| crystal | space group | case | measured | method | remark | longitudinal sound velocity vl (polycrystalline) [km s⁻¹] | isotropic aggregate VS [km s⁻¹] | elastic Debye temperature θD [K] |
|---|---|---|---|---|---|---|---|---|
| CdIr₇ | Fm-3m | in the Ir₇Ga lattice | - | GFN1-xTB (tight binding) | - | 4.598 | 2.488 | 339.0 |
| Ta3NbAl12 | Im-3m | - | - | SevenNet-0 (machine-learned potential) | - | 4.881 | 1.659 | 223.0 |
| OPb | Fm-3m | in the BaO lattice | - | LDA | - | 2.861 | 1.645 | 199.6 |
| ThRhAs | F-43m | - | - | MACE-MPA-0 (machine-learned potential) | - | 4.275 | 1.905 | 227.4 |
| La₃MgO | Pm-3m | - | - | MACE-MPA-0 (machine-learned potential) | - | 3.947 | 2.195 | 244.0 |
| BiTi | P2₁3 | - | - | PET-OMAD-S (machine-learned potential) | - | 3.642 | 1.813 | 219.6 |
| perovskite-type BLaRh₃ | - | - | - | CHGNet 0.3.0 (machine-learned potential) | - | 4.312 | 1.412 | 190.7 |
| AlN₂V₇ | Fm-3m | - | - | PET-MAD-S 1.6 (machine-learned potential) | - | 6.794 | 2.674 | 393.8 |
| NiPt₂Rh₃ | C2/m | - | - | r2SCAN | - | 5.195 | 2.812 | 388.5 |
| Ni₆PdPt | Fm-3m | - | - | PET-OMat-S (machine-learned potential) | - | 5.242 | 2.738 | 397.7 |
| IrPtTi₆ | Pm-3 | - | - | SevenNet-l3i5 (machine-learned potential) | - | 5.045 | 2.104 | 281.4 |
| Cu₇In | Fm-3m | - | - | GFN1-xTB (tight binding) | - | 3.662 | 1.595 | 218.2 |
| Zr3Ga | Pm-3m | - | - | SevenNet-0 (machine-learned potential) | - | 4.191 | 1.449 | 178.5 |
| VMo3B4 | P-1 | - | - | PBEsol | - | 8.357 | 4.757 | 733.3 |
| AuCa₂Co₃ | R-3m | - | - | PBEsol | - | 4.638 | 2.464 | 324.2 |
| CuIr₄Ti | F-43m | - | - | MACE-MPA-0 (machine-learned potential) | - | 4.417 | 1.967 | 264.1 |
| OPb₃Si | Pm-3m | - | - | MACE-MPA-0 (machine-learned potential) | - | 3.323 | 1.429 | 164.7 |
| rock-salt InN | Fm-3m | - | InN (wurtzite, P63mc): Debye temperature = 660 K (calorimetric, calorimetry) | PET-OMAD-S (machine-learned potential) | - | 5.988 | 3.424 | 487.1 |
| CoMnPt₂ | I4/mmm | - | - | PBEsol | not the ground state | 4.668 | 2.591 | 362.4 |
| CuInMgNi | F-43m | - | - | PET-OMat-S (machine-learned potential) | - | 4.589 | 2.375 | 318.7 |
| SrIn | Cmcm | - | - | HSE06 | - | 3.344 | 2.007 | 201.0 |
| HfMoNb | P3m1 | - | - | r2SCAN | - | 4.547 | 2.018 | 257.6 |
| O₃PbSr | Pm-3m | - | - | MACE-MPA-0 (machine-learned potential) | - | 5.100 | 2.820 | 373.1 |
| Cu₃Pd₃V₂ | Fmmm | - | - | PBEsol | - | 5.264 | 2.579 | 363.9 |